Calculated properties

| compound | symmetry | system | method | result |
|---|---|---|---|---|
| GeHfNi | F4̄3m, cubic | - | HSE | ε_∞ 17.0; n 4.12; n_max − n_min 0.000; electronic zero-frequency reflectivity R(0) 0.371; α_e 9.90 Å³ per formula unit |
| La2FeCrO6 | P21/c | at 300 K | r2SCAN+U | grain-interior phonon thermal conductivity parallel to a at 100 nm grain size 3.2 W m-1 K-1; lattice thermal conductivity κ_L of an individual 100 nm crystallite along the b axis 2.9 W m-1 K-1; lattice thermal conductivity along the c axis within a single 100 nm grain 3.0 W m-1 K-1 |
| P₄RuSi₄ | P1, triclinic | - | r2SCAN+SOC | σ/τ (undoped, 900 K) 0.00044 ×10¹⁸ per Ω m s |
| marcasite-type As₂Os | - | - | r²SCAN | heat of formation -0.28 eV/atom |